According to DFT (r2SCAN), Al2Ge2O7 [No. 15] has an isochoric specific heat at 298 K of 0.588 J/(g K).